Computed values

Q: What does PBEsol give for Al6 As1 P2 Sb3 [Cm, #8] (remark: doubtful: it includes the strain energy of another functional's geometry)?
A: The mixing enthalpy with respect to R3m Al$_2$AsSb and R3m Al$_2$PSb is -0.493 meV per atom.